Task: estimate the r2SCAN+rVV10 and r2SCAN result for MgZnSe2 (#115).
Answer: largest thickness-shear coupling k² 1.4 %, maximum e31,f 0.18 C/m² and energy harvesting figure of merit in the optimum orientation 0.4 GPa

Task: estimate the r2SCAN meta-GGA result for Cd2GeSiP4 (#82).
Answer: largest thickness-shear coupling k² 0.4 %, maximum e31,f 0.17 C/m² and energy harvesting figure of merit in the optimum orientation 0.2 GPa

Task: estimate the r2SCAN meta-GGA result for Ba5Re3O15Br (#185).
Answer: largest thickness-shear coupling k² 2.4 %, maximum e31,f 0.27 C/m² and energy harvesting figure of merit in the optimum orientation 0.77 GPa

Task: estimate the r2SCAN+U and HSE06 result for ZnV3O8 (Iba2).
Answer: largest thickness-shear coupling k² 0.6 %, maximum e31,f 0.36 C/m² and energy harvesting figure of merit in the optimum orientation 1.3 GPa

Task: estimate the r2SCAN+U and HSE06 result for LiVP2O7 (#4).
Answer: largest thickness-shear coupling k² 1.4 %, maximum e31,f 0.26 C/m² and energy harvesting figure of merit in the optimum orientation 1.3 GPa

Task: estimate the r2SCAN+rVV10 and r2SCAN result for Ga4SnSb2Se (I-42m).
Answer: largest thickness-shear coupling k² 2.2 %, maximum e31,f 0.37 C/m² and energy harvesting figure of merit in the optimum orientation 0.9 GPa

Q: What does r2SCAN+U and HSE06 give for SnVO4 (I41md)?
A: The largest thickness-shear coupling k² is 2.6 %, the maximum e31,f is 3.01 C/m² and the energy harvesting figure of merit in the optimum orientation is 7.4 GPa.

Task: estimate the r2SCAN meta-GGA result for Ge5Si11 (#1).
Answer: largest thickness-shear coupling k² 0.0 %, maximum e31,f 0.00 C/m² and energy harvesting figure of merit in the optimum orientation 0 GPa

Q: What does r2SCAN+rVV10 and r2SCAN give for MgCdSe2 (#160)?
A: The largest thickness-shear coupling k² is 3.3 %, the maximum e31,f is 0.26 C/m² and the energy harvesting figure of merit in the optimum orientation is 0.96 GPa.

Q: What does r2SCAN+rVV10 and r2SCAN give for YBiSe3 (#160)?
A: The largest thickness-shear coupling k² is 4.1 %, the maximum e31,f is 0.67 C/m² and the energy harvesting figure of merit in the optimum orientation is 1.4 GPa.

Q: What does r2SCAN+rVV10 and r2SCAN give for SnP2S6 (#146)?
A: The largest thickness-shear coupling k² is 0.4 %, the maximum e31,f is 0.15 C/m² and the energy harvesting figure of merit in the optimum orientation is 0.19 GPa.

Task: estimate the r2SCAN meta-GGA result for Ag2AlBS4 (I-4).
Answer: largest thickness-shear coupling k² 8.2 %, maximum e31,f 0.51 C/m² and energy harvesting figure of merit in the optimum orientation 3.4 GPa

Q: What does r2SCAN+U and HSE06 give for MnTaWO6 (#102)?
A: The largest thickness-shear coupling k² is 0.2 %, the maximum e31,f is 0.59 C/m² and the energy harvesting figure of merit in the optimum orientation is 1.5 GPa.

Task: estimate the r2SCAN meta-GGA result for Hg3AsS4Br (#186).
Answer: largest thickness-shear coupling k² 1.6 %, maximum e31,f 0.12 C/m² and energy harvesting figure of merit in the optimum orientation 0.15 GPa

Q: What does r2SCAN+U and HSE06 give for Li8CoO6 (#185)?
A: The largest thickness-shear coupling k² is 0.1 %, the maximum e31,f is 0.12 C/m² and the energy harvesting figure of merit in the optimum orientation is 0.2 GPa.

Task: estimate the r2SCAN+U and HSE06 result for VOF (#4).
Answer: largest thickness-shear coupling k² 6.4 %, maximum e31,f 0.82 C/m² and energy harvesting figure of merit in the optimum orientation 5.7 GPa

Q: What does r2SCAN+U and HSE06 give for Ti2VO3(PO4) (#1)?
A: The largest thickness-shear coupling k² is 7.1 %, the maximum e31,f is 0.99 C/m² and the energy harvesting figure of merit in the optimum orientation is 8.9 GPa.

Q: What does r2SCAN+rVV10 and r2SCAN give for BaSrZnP2 (#36)?
A: The largest thickness-shear coupling k² is 27.0 %, the maximum e31,f is 1.74 C/m² and the energy harvesting figure of merit in the optimum orientation is 15.4 GPa.

Q: What does r2SCAN meta-GGA give for SrAg2GeSe2S2 (C2)?
A: The largest thickness-shear coupling k² is 5.7 %, the maximum e31,f is 0.56 C/m² and the energy harvesting figure of merit in the optimum orientation is 2.0 GPa.

Task: estimate the r2SCAN meta-GGA result for Ti3SnO8 (#3).
Answer: largest thickness-shear coupling k² 8.3 %, maximum e31,f 1.97 C/m² and energy harvesting figure of merit in the optimum orientation 9.2 GPa

Q: What does r2SCAN and HSE06 give for AgCrTeO6 (Cc)?
A: The largest thickness-shear coupling k² is 2.1 %, the maximum e31,f is 0.54 C/m² and the energy harvesting figure of merit in the optimum orientation is 2.0 GPa.

Q: What does r2SCAN meta-GGA give for SrTiSi3O9 (#188)?
A: The largest thickness-shear coupling k² is 0.1 %, the maximum e31,f is 0.10 C/m² and the energy harvesting figure of merit in the optimum orientation is 0.11 GPa.

Q: What does r2SCAN meta-GGA give for α-quartz-type GaAsO4 (P3121)?
A: The largest thickness-shear coupling k² is 7.2 %, the maximum e31,f is 0.42 C/m² and the energy harvesting figure of merit in the optimum orientation is 3.3 GPa.

Task: estimate the PBEsol+U result for Li2EuSiO4 (#152).
Answer: largest thickness-shear coupling k² 0.7 %, maximum e31,f 0.23 C/m² and energy harvesting figure of merit in the optimum orientation 0.68 GPa

Q: What does r2SCAN meta-GGA give for chalcopyrite BeSiAs2?
A: The largest thickness-shear coupling k² is 0.5 %, the maximum e31,f is 0.18 C/m² and the energy harvesting figure of merit in the optimum orientation is 0.4 GPa.

Task: estimate the r2SCAN meta-GGA result for La3AgSiS7 (#173).
Answer: largest thickness-shear coupling k² 1.9 %, maximum e31,f 0.52 C/m² and energy harvesting figure of merit in the optimum orientation 1.9 GPa

Task: estimate the r2SCAN meta-GGA result for Ba2Si3O8 (P21).
Answer: largest thickness-shear coupling k² 0.1 %, maximum e31,f 0.08 C/m² and energy harvesting figure of merit in the optimum orientation 0.1 GPa

Q: What does r2SCAN meta-GGA give for ZnS (P3m1)?
A: The largest thickness-shear coupling k² is 0.4 %, the maximum e31,f is 0.14 C/m² and the energy harvesting figure of merit in the optimum orientation is 0.28 GPa.

Task: estimate the r2SCAN+rVV10 and r2SCAN result for 4H-CdBr2.
Answer: largest thickness-shear coupling k² 0.1 %, maximum e31,f 0.02 C/m² and energy harvesting figure of merit in the optimum orientation 0.01 GPa

Task: estimate the r2SCAN+U and HSE06 result for PbVO3 (P4mm).
Answer: largest thickness-shear coupling k² 13.7 %, maximum e31,f 0.64 C/m² and energy harvesting figure of merit in the optimum orientation 2.6 GPa

Task: estimate the r2SCAN meta-GGA result for chalcopyrite-type NaPN2.
Answer: largest thickness-shear coupling k² 10.7 %, maximum e31,f 1.61 C/m² and energy harvesting figure of merit in the optimum orientation 23.8 GPa

Q: What does r2SCAN meta-GGA give for Cu2ZnSiSe4 (#121)?
A: The largest thickness-shear coupling k² is 0.0 %, the maximum e31,f is 0.02 C/m² and the energy harvesting figure of merit in the optimum orientation is 0 GPa.